Within LAK on r2SCAN geometries, an O atom (bonded to 2 In and 2 Zn at 2.06 to 2.31 Å) in InGaZnO4 (amorphous) (defect-free, melt-quenched sample 8) (remark: such values missed their lab check; a learned potential made the glass) is found to have a ¹⁷O quadrupolar coupling constant C_Q of 3.46 MHz.